{"compound": "K2O2", "space_group": "Cmce", "system": "carriers: electrons, per-atom: 0.05", "method": "DFT (r2SCAN)", "superconducting temperature with 0.05 electrons per atom in r2SCAN [K]": 28.6, "superconducting temperature by anisotropic theory with 0.05 electrons per atom in r2SCAN [K]": 29.7, "electron-phonon coupling λ with 0.05 electrons per atom in r2SCAN": 1.5, "logarithmic mean energy of the phonons that couple with 0.05 electrons per atom in r2SCAN [meV]": 19.2}